First-principles data

r2SCAN ΔSCF predicts that the complex formed by Ga on the Zn site and an In-site vacancy (GaZn–VIn) in InGaZnO4 (indium gallium zinc oxide) (P2/m) (Ga and Zn ordered in rows, charge -2, on the In site with 6 O at 2.15 to 2.21 Å, atom: Ga with 5 O at 1.82 to 2.35 Å, part of the defect) (remark: such values missed their lab check, which had only other elements) has a Ga 2p binding energy shift with respect to the pristine bulk of -0.30 eV, a Ga 2p BE shift due to initial-state effects, relative to the perfect lattice of -0.30 eV and a core-hole screening component of the gallium 2p XPS chemical shift vs. the defect-free crystal of 0.00 eV.